DFT results

scalar-relativistic r2SCAN run on isolated neutral Fe–Tc diatomic system, lowest state identified, spin-unrestricted SCF finished: expectation value of S² at a separation of 0.6 Å = 4.06, expectation value of S² at a separation of 0.7 Å = 3.79, expectation value of S² at a separation of 0.8 Å = 3.82, expectation value of S² at a separation of 0.9 Å = 3.78, expectation value of S² at a separation of 1 Å = 3.77, expectation value of S² at a separation of 1.1 Å = 3.82
scalar-relativistic r2SCAN run on an isolated pair of neutral Al and Pt atoms, lowest electronic state found, spin-unrestricted finished: expectation value of S² at a separation of 2 Å = 0.77
scalar-relativistic r2SCAN run on isolated neutral In–Pb diatomic system, lowest state identified, spin-unrestricted SCF finished: expectation value of S² at a separation of 0.9 Å = 0.75, expectation value of S² at a separation of 1 Å = 0.75, expectation value of S² at a separation of 1.1 Å = 0.76, expectation value of S² at a separation of 1.2 Å = 0.76, expectation value of S² at a separation of 1.3 Å = 0.76, expectation value of S² at a separation of 1.4 Å = 0.76
scalar-relativistic r2SCAN run on isolated neutral Mg–Ba diatomic system, lowest state identified, spin-unrestricted SCF finished: expectation value of S² at a separation of 0.2 Å = 2.00, expectation value of S² at a separation of 0.25 Å = 2.00, expectation value of S² at a separation of 0.3 Å = 2.00, expectation value of S² at a separation of 0.35 Å = 2.01, expectation value of S² at a separation of 0.4 Å = 2.01, expectation value of S² at a separation of 0.45 Å = 2.01
scalar-relativistic r2SCAN run on an isolated pair of neutral P and Kr atoms, lowest electronic state found, spin-unrestricted finished: expectation value of S² at a separation of 3 Å = 3.75, expectation value of S² at a separation of 3.25 Å = 3.75, expectation value of S² at a separation of 3.5 Å = 3.75
scalar-relativistic r2SCAN run on isolated neutral Mo–Sn diatomic system, lowest state identified, spin-unrestricted SCF finished: expectation value of S² at a separation of 0.35 Å = 6.01, expectation value of S² at a separation of 0.4 Å = 6.02, expectation value of S² at a separation of 0.45 Å = 6.02, expectation value of S² at a separation of 0.5 Å = 12.04, expectation value of S² at a separation of 0.6 Å = 0.00, expectation value of S² at a separation of 0.7 Å = 0.00
scalar-relativistic r2SCAN run on isolated neutral Sc–Pd diatomic system, lowest state identified, spin-unrestricted SCF finished: expectation value of S² at a separation of 0.25 Å = 0.76, expectation value of S² at a separation of 0.3 Å = 0.75, expectation value of S² at a separation of 0.35 Å = 0.75, expectation value of S² at a separation of 0.4 Å = 0.75, expectation value of S² at a separation of 0.45 Å = 0.75, expectation value of S² at a separation of 0.5 Å = 3.76
scalar-relativistic r2SCAN run on isolated neutral Be–Se diatomic system, lowest state identified, spin-unrestricted SCF finished: expectation value of S² at a separation of 0.1 Å = 2.00, expectation value of S² at a separation of 0.125 Å = 0.35, expectation value of S² at a separation of 0.15 Å = 0.00, expectation value of S² at a separation of 0.2 Å = 0.00, expectation value of S² at a separation of 0.25 Å = 0.00, expectation value of S² at a separation of 0.3 Å = 0.00
scalar-relativistic r2SCAN run on isolated neutral Si–Kr diatomic system, lowest state identified, spin-unrestricted SCF finished: expectation value of S² at a separation of 1.1 Å = 2.02, expectation value of S² at a separation of 1.2 Å = 2.02, expectation value of S² at a separation of 1.3 Å = 2.02, expectation value of S² at a separation of 1.4 Å = 2.02, expectation value of S² at a separation of 1.5 Å = 2.02, expectation value of S² at a separation of 1.6 Å = 2.02
scalar-relativistic r2SCAN run on isolated neutral Kr–Nb diatomic system, lowest state identified, spin-unrestricted SCF finished: expectation value of S² at a separation of 0.3 Å = 3.77, expectation value of S² at a separation of 0.35 Å = 0.76, expectation value of S² at a separation of 0.4 Å = 0.76, expectation value of S² at a separation of 0.45 Å = 0.75, expectation value of S² at a separation of 0.5 Å = 3.75, expectation value of S² at a separation of 0.6 Å = 3.75
scalar-relativistic r2SCAN run on isolated neutral He–S diatomic system, lowest state identified, spin-unrestricted SCF finished: expectation value of S² at a separation of 1.2 Å = 0.00, expectation value of S² at a separation of 1.3 Å = 0.00, expectation value of S² at a separation of 1.4 Å = 0.00, expectation value of S² at a separation of 1.5 Å = 0.00, expectation value of S² at a separation of 1.6 Å = 0.00, expectation value of S² at a separation of 1.8 Å = 2.01
scalar-relativistic r2SCAN run on neutral Sr atom interacting with a second neutral Sr atom in vacuum, lowest state identified, spin-unrestricted SCF finished: expectation value of S² at a separation of 0.7 Å = 0.00, expectation value of S² at a separation of 0.8 Å = 0.00, expectation value of S² at a separation of 0.9 Å = 2.01, expectation value of S² at a separation of 1 Å = 0.00, expectation value of S² at a separation of 1.1 Å = 2.03, expectation value of S² at a separation of 1.2 Å = 1.00
scalar-relativistic r2SCAN run on an isolated pair of neutral Ar and Rh atoms, lowest electronic state found, spin-unrestricted finished: expectation value of S² at a separation of 0.25 Å = 3.79, expectation value of S² at a separation of 0.3 Å = 3.76, expectation value of S² at a separation of 0.35 Å = 3.81, expectation value of S² at a separation of 0.4 Å = 0.75, expectation value of S² at a separation of 0.45 Å = 0.75, expectation value of S² at a separation of 0.5 Å = 0.75
scalar-relativistic r2SCAN run on isolated neutral C–Se diatomic system, lowest state identified, spin-unrestricted SCF finished: expectation value of S² at a separation of 0.125 Å = 2.00, expectation value of S² at a separation of 0.15 Å = 2.00, expectation value of S² at a separation of 0.2 Å = 2.00, expectation value of S² at a separation of 0.25 Å = 2.00, expectation value of S² at a separation of 0.3 Å = 2.01, expectation value of S² at a separation of 0.35 Å = 2.00
scalar-relativistic r2SCAN run on isolated neutral H–Co diatomic system, lowest state identified, spin-unrestricted SCF finished: expectation value of S² at a separation of 1.2 Å = 2.01
scalar-relativistic r2SCAN run on isolated neutral O–Zr diatomic system, lowest state identified, spin-unrestricted SCF finished: expectation value of S² at a separation of 0.15 Å = 0.00, expectation value of S² at a separation of 0.2 Å = 0.00, expectation value of S² at a separation of 0.25 Å = 2.00, expectation value of S² at a separation of 0.3 Å = 2.00, expectation value of S² at a separation of 0.35 Å = 2.00, expectation value of S² at a separation of 0.4 Å = 2.00
scalar-relativistic r2SCAN run on an isolated pair of neutral Ba and Re atoms, lowest electronic state found, spin-unrestricted finished: expectation value of S² at a separation of 0.9 Å = 0.75, expectation value of S² at a separation of 1 Å = 0.75, expectation value of S² at a separation of 1.1 Å = 0.75, expectation value of S² at a separation of 1.2 Å = 0.75, expectation value of S² at a separation of 1.3 Å = 0.75, expectation value of S² at a separation of 1.4 Å = 0.76
scalar-relativistic r2SCAN run on isolated neutral Sc–Hf diatomic system, lowest state identified, spin-unrestricted SCF finished: expectation value of S² at a separation of 2.2 Å = 0.78
scalar-relativistic r2SCAN run on isolated neutral Pd–W diatomic system, lowest state identified, spin-unrestricted SCF finished: expectation value of S² at a separation of 0.4 Å = 6.01, expectation value of S² at a separation of 0.45 Å = 6.01, expectation value of S² at a separation of 0.5 Å = 6.01, expectation value of S² at a separation of 0.6 Å = 12, expectation value of S² at a separation of 0.7 Å = 12, expectation value of S² at a separation of 0.8 Å = 6.18
scalar-relativistic r2SCAN run on isolated neutral Ca–Bi diatomic system, lowest state identified, spin-unrestricted SCF finished: expectation value of S² at a separation of 1.3 Å = 0.75, expectation value of S² at a separation of 1.4 Å = 0.75, expectation value of S² at a separation of 1.5 Å = 0.75, expectation value of S² at a separation of 1.6 Å = 0.75, expectation value of S² at a separation of 1.8 Å = 0.75, expectation value of S² at a separation of 2 Å = 0.75
scalar-relativistic r2SCAN run on isolated neutral Mn–Ge diatomic system, lowest state identified, spin-unrestricted SCF finished: expectation value of S² at a separation of 0.6 Å = 0.76, expectation value of S² at a separation of 0.7 Å = 0.75, expectation value of S² at a separation of 0.8 Å = 0.75, expectation value of S² at a separation of 0.9 Å = 0.75, expectation value of S² at a separation of 1 Å = 0.75, expectation value of S² at a separation of 1.1 Å = 0.75
scalar-relativistic r2SCAN run on an isolated pair of neutral F and Y atoms, lowest electronic state found, spin-unrestricted finished: expectation value of S² at a separation of 1.6 Å = 0.00
scalar-relativistic r2SCAN run on isolated neutral Ca–Ba diatomic system, lowest state identified, spin-unrestricted SCF finished: expectation value of S² at a separation of 0.25 Å = 2.02, expectation value of S² at a separation of 0.3 Å = 1.32, expectation value of S² at a separation of 0.35 Å = 3.01, expectation value of S² at a separation of 0.4 Å = 2.01, expectation value of S² at a separation of 0.45 Å = 1.01, expectation value of S² at a separation of 0.5 Å = 0.70
scalar-relativistic r2SCAN run on isolated neutral Cl–Mo diatomic system, lowest state identified, spin-unrestricted SCF finished: expectation value of S² at a separation of 0.6 Å = 3.75, expectation value of S² at a separation of 0.7 Å = 0.75, expectation value of S² at a separation of 0.8 Å = 3.76, expectation value of S² at a separation of 0.9 Å = 3.76, expectation value of S² at a separation of 1 Å = 0.76, expectation value of S² at a separation of 1.1 Å = 0.76